{"formula": "4H-silicon carbide", "sg": "P63mc, no. 186", "case": "point defect Ta(Si), 4H polytype, quasi-cubic (k) Si site, charge +1", "xc": "HSE06 (partly with r²SCAN force constants) + T-matrix", "remark": "not checked against measurements; the defect's scattering is probably a little low; a weak resonance can come from the cell's size; from a small supercell, whose images affect the defect strongly", "resonant phonon-scattering frequency [THz]": 3.5}
{"formula": "C", "sg": "Fd-3m", "case": "O on C's site, charge -1, 1 unpaired electron", "xc": "PBEsol (partly with r²SCAN force constants) + T-matrix", "remark": "not checked against measurements; leaves out scattering by the defect's spin or reorientation; rough, as its spin state depends on the k-points", "resonant phonon-scattering frequency [THz]": 8.6}
{"formula": "β-Ga2O3", "sg": "C2/m", "case": "Er on Ga's site, octahedral Ga site, neutral", "xc": "r²SCAN + T-matrix", "remark": "not checked against measurements", "resonant phonon-scattering frequency [THz]": 2.0}
{"formula": "β-silicon nitride", "sg": "P63/m, no. 176", "case": "point defect As(N), 6h N site, charge +2, As relaxed off the site, like an interstitial beside a vacancy", "xc": "HSE06 (partly with r²SCAN force constants) + T-matrix", "remark": "not checked against measurements; the defect's scattering is probably a little low; a weak resonance can come from the cell's size; this method makes the pure crystal's conductivity far too high", "resonant phonon-scattering frequency [THz]": 3.1}
{"formula": "diamond cubic silicon", "sg": "Fd-3m, no. 227", "case": "point defect Ga(Si), charge -1", "xc": "r²SCAN + T-matrix", "remark": "not checked against measurements", "resonant phonon-scattering frequency [THz]": 3.1}
{"formula": "α-alumina", "sg": "R-3c, no. 167", "case": "point defect Re(Al), charge +1, 3 unpaired electrons", "xc": "r²SCAN + T-matrix", "remark": "not checked against measurements; the defect's scattering is probably a little low; a weak resonance can come from the cell's size; leaves out scattering by the defect's spin or reorientation", "resonant phonon-scattering frequency [THz]": 4.1}
{"formula": "diamond-cubic Ge", "sg": "Fd-3m", "case": "interstitial P, charge +1", "xc": "r²SCAN + T-matrix", "remark": "not checked against measurements", "resonant phonon-scattering frequency [THz]": 1.1}
{"formula": "wurtzite aluminum nitride", "sg": "P63mc, no. 186", "case": "point defect Au(Al), charge -2", "xc": "r²SCAN + T-matrix", "remark": "not checked against measurements; the defect's scattering is probably a little low; a weak resonance can come from the cell's size; rough, as an atom is too loosely held to be harmonic", "resonant phonon-scattering frequency [THz]": 0.92}